DFT results

SnGeSi (#156) was studied in LDA, where its density of states N(E) averaged over approximately E<sub>F</sub> ± 0.4 eV equals 0.098 states/eV per atom.
Within PBE+D3(BJ), Ag5Pb2O6 (P-31m) is found to have a density of states N(E) averaged over approximately E<sub>F</sub> ± 0.4 eV of 0.105 states/eV per atom.